Calculated properties

Task: estimate the optB88-vdW result for MnAg8 (I4/mmm) (remark: not the ground state).
Answer: net spin moment 0.48 μ_B/atom